Calculated properties

[r2SCAN+U] Fe5Ga2O10 in C2: density = 5.25 g/cm³
[r2SCAN meta-GGA] Ta₂Au₂Ge in I4/mmm, No. 139: density = 16.26 g/cm³, energy above competing phases = 188 meV/atom, cohesive energy = 5.38 eV/atom, states at Fermi level = 0.59 per eV per atom
[r2SCAN+U] Ni₃HfO₅ in Pc, No. 7: density = 7.72 g/cm³, energy above competing phases = 39 meV/atom
[r2SCAN+rVV10] Sc₂SnSe₅ in C2/m, No. 12: density = 5.03 g/cm³, energy above competing phases = 13 meV/atom, cohesive energy = 4.56 eV/atom
[r2SCAN+rVV10] Sc2Be3C3 in P63/mmc: density = 3.33 g/cm³, energy above competing phases = -41 meV/atom, cohesive energy = 5.92 eV/atom
[r2SCAN meta-GGA] LiReO₄ in F4̄3m, No. 216: density = 2.84 g/cm³, energy above competing phases = 21 meV/atom, cohesive energy = 5.39 eV/atom [experimental value: LiReO4 (P-1): density = 4.81 g/cm³]
[r2SCAN meta-GGA] Mn₂Ag in I4/mmm, No. 139: density = 7.68 g/cm³, energy above competing phases = -30 meV/atom, cohesive energy = 3.14 eV/atom, states at Fermi level = 0.24 per eV per atom
[r2SCAN meta-GGA] LiScGaZr₂N₅ in P3m1, No. 156: density = 5.29 g/cm³, energy above competing phases = 76 meV/atom, cohesive energy = 5.89 eV/atom
[r2SCAN meta-GGA] Sn₂₉Si₅ in F4̄3m, No. 216: density = 4.67 g/cm³, cohesive energy = 3.37 eV/atom
[r2SCAN meta-GGA] In₉B in P2₁/m, No. 11: density = 7.04 g/cm³, cohesive energy = 2.74 eV/atom, states at Fermi level = 0.39 per eV per atom
[r2SCAN meta-GGA] Ag2BiSnO6 in C2: density = 7.06 g/cm³, energy above competing phases = 184 meV/atom, cohesive energy = 3.61 eV/atom
[r2SCAN meta-GGA] TaF in P1̄, No. 2: density = 10.81 g/cm³, energy above competing phases = 100 meV/atom, cohesive energy = 6.41 eV/atom, states at Fermi level = 0.44 per eV per atom